Computed values

an adlayer of atomic C on W(110), 1.14 nm² cell
functional: rev-vdW-DF2
remark: lies above a mixture of thinner and denser layers in rev-vdW-DF2
mean formation energy per adsorbate (5.3 per nm², against CH4(g) and H2(g)): 0.81 eV

Co substituting for Si at the coincidence interface of B20 CoSi(001) with two sheets of graphene, substituting on the most compressed Si site, one antisite atom per 0.77 nm², matched at 4:15 surface cells, rotated by 15°, graphene strained by 0.8% and -3%
functional: r²SCAN+rVV10
remark: not checked against measurements; an idealized interface, with no sites tried inside the graphene; the host has moments that may be an artifact; the interface was relaxed in a higher electronic state
segregation energy from a substitutional site in bulk CoSi (negative if bound): -0.32 eV

CH2C(CH)CH2* + O* → CH2C(C)CH2* + OH* on Ru(0001)
functional: r²SCAN+rVV10//rev-vdW-DF2
remark: the same calculation in rev-vdW-DF2 missed its lab check
activation barrier from the separately adsorbed reactants: 1.59 eV

amorphous 2:1:3 indium-gallium-zinc oxide, O atom (bonded to 1 In, 1 Ga and 2 Zn at 1.87 to 2.15 Å), sample 2, generated by quenching, no defect introduced
functional: LAK on r²SCAN geometries
remark: such values missed their lab check; a learned potential made the glass
quadrupole coupling C_Q of ¹⁷O: 2.08 MHz

the gas-phase reaction TeEt2 + NH3 → TeEt(NH2) + C2H6
functional: CCSD(T)//PBE0-D3(BJ)
remark: not checked against measurements
reaction enthalpy at 298 K: 21.5 kJ/mol

amorphous 1:3:6 indium-gallium-zinc oxide, O atom (neighbours Ga at 1.84 Å (which has 4 O), Zn at 1.89 Å (3 O), In at 2.06 Å (5 O); 2.56 Å from the defect) at an O vacancy (charge +2; the missing O was bonded to 1 In and 3 Zn; nearest metals Zn at 2.2 Å, In at 2.4 Å, Zn at 2.8 Å, Ga at 3.0 Å and Zn at 3.0 Å), broadened by 1 eV, energy scale aligned to the experimental peak of ZnO
functional: r²SCAN with half a core hole
remark: such values missed their lab check; a learned potential made the glass
onset of the O K-edge absorption (where the cross-section reaches 0.25 Mb): 532.21 eV
centroid of the O K-edge absorption (over 528 to 548 eV): 538.78 eV
peak energy of the O K-edge absorption (1st of 4 peaks): 534.3 eV
peak energy of the O K-edge absorption (2nd of 4 peaks): 536.9 eV
peak energy of the O K-edge absorption (3rd of 4 peaks): 539.1 eV
peak energy of the O K-edge absorption (4th of 4 peaks): 542.3 eV

SiBr2 adsorbed on Mo(110)
functional: detailed balance with unit sticking on r²SCAN+rVV10//rev-vdW-DF2
remark: the same calculation in rev-vdW-DF2 missed its lab check on binding energies; some starts fell apart, so it may be short-lived
log10 of the desorption rate constant in s⁻¹ (200 °C): -22.2
log10 of the desorption rate constant in s⁻¹ (300 °C): -15.5
log10 of the desorption rate constant in s⁻¹ (400 °C): -10.8

gas-phase reaction Hf(CH3O)3Cp + cyclo[CH2SiH2CH2SiH2] → Hf(CH2SiH2CH2SiH2OCH3)(CH3O)2Cp, second reactant: a molecular model of a carbosilane ring of two Si; surface modeled: a low-k organosilicate
functional: ωB97X-D3(BJ)
remark: the new group bends back onto the metal, which a surface may not allow; the bond is only partly broken in the product
reaction entropy at 298 K and 1 bar: -248.4 J/(mol K)
zero-point contribution to the reaction enthalpy: 19.1 kJ/mol

a-InGaO (In:Ga = 3:1), Ga atom (bonded to 5 O; 2.86 Å from the defect) at interstitial H (charge +1; as a hydroxyl; nearest metals In at 2.8 Å, Ga at 2.9 Å, In at 2.9 Å, In at 3.1 Å and In at 3.1 Å)
functional: LAK on r²SCAN geometries
remark: such values missed their lab check; a learned potential made the glass; includes a lasting rearrangement of the glass
quadrupole coupling C_Q of ⁷¹Ga: 7.5 MHz

the gas-phase dissociation AsBr2 → AsBr + Br
functional: B2GP-PLYP-D3(BJ)//ωB97X-D3(BJ)
remark: not checked against measurements
bond dissociation energy at 0 K: 2.57 eV

surface reaction NHNH_ads → NHN_ads + H_ads on HfN(100), Hf/N termination
functional: RPBE//rev-vdW-DF2
remark: the program warned about an electronic state
activation barrier from the adsorbed reactant: 1.33 eV
energy of the transition state relative to the gas-phase reactant: -1.09 eV

amorphous TiO2 with 4.1 OH per nm², reaction Hf(OtBu)4 → Hf(OtBu)3* + OtBu* (Hf(OtBu)4 = tetrakis(tert-butoxo)hafnium), 1.46 nm² cell, gas at 10 Pa
functional: transition-state theory on r²SCAN+rVV10
remark: this method missed its lab check on sticking probabilities; crowded by its periodic images; one patch of a glass that a learned potential made
log10 of the prefactor of the reaction from the adsorbed state in s⁻¹ (250 °C): 13.4
log10 of the rate constant of the reaction from the adsorbed state in s⁻¹ (250 °C): 9.0

rhodium metal (space group Fm-3m, no. 225), close-packed step with a triangular microfacet (type B) between (111) terraces, mean for Rh atoms coordinated by 9 atoms within 3.20 Å, non-reconstructed (553) vicinal with single-height steps separating terraces of width 10.0 Å
functional: PBEsol
outward displacement from the bulk site (normal to the vicinal surface): -0.05 Å
mean change in its bond lengths from the bulk: -0.9 %
centre of its occupied d states (relative to the Fermi level): -2.61 eV

gaseous CF3CHF, name: 1,2,2,2-tetrafluoroethyl radical
functional: binary-encounter-Bethe (BEB) theory on Hartree-Fock orbitals with an ωB97M-V threshold
remark: not checked against measurements
electron-impact ionization rate coefficient (Maxwellian electrons, kT = 2 eV): 4e-17 m³/s
electron-impact ionization rate coefficient (Maxwellian electrons, kT = 3 eV): 3.7e-16 m³/s
electron-impact ionization rate coefficient (Maxwellian electrons, kT = 5 eV): 3.2e-15 m³/s
electron-impact ionization rate coefficient (Maxwellian electrons, kT = 10 eV): 2.5e-14 m³/s

monoclinic HfO2 (space group P21/c), F on O's site next to a vacancy of O, charge -2, spin 1/2, on the O site with 4 Hf at a mean 2.20 Å and the O site with 3 Hf at a mean 2.08 Å, about C1 symmetry, nucleus: Hf with 6 O at 2.13 to 2.32 Å, 3.17 Å from the atom with the most spin
functional: r²SCAN on HSE06 geometries
remark: hardly checked against measurements for such a metal; the orbital term is left out, and may be large; the isotropic part lacks core polarization
isotropic ¹⁷⁷Hf hyperfine coupling a: 89.2 MHz
axial ¹⁷⁷Hf hyperfine coupling b (A∥ = a + 2b): 6.80 MHz

4H-silicon carbide, point defect S_{C}, polytype 4H, site C_h, q = +2, carrier scattering excluded, direction-averaged
functional: PBEsol (partly with r²SCAN force constants) + T-matrix and Boltzmann transport
remark: the same calculation in r2SCAN missed its lab check on dopants that give free carriers; the defect's scattering is probably a little low
threshold defect concentration (lowering the lattice thermal conductivity at 300 K by 10%): 1.2e+19 cm⁻³
threshold defect concentration (lowering the lattice thermal conductivity at 300 K by 50%): 2.5e+20 cm⁻³